DFT results

We ran r2SCAN+D3(BJ) on Al1 B1 N2 (space group P-6m2, no. 187) (under 4 GPa) and found that its calculated E_g^dir is 2.660 eV. When ordered Cd₀.₇₅Zn₀.₂₅S (space group P-43m, no. 215) is calculated with GGA-PBE, the atomic volume is 24.5 Å^3/atom.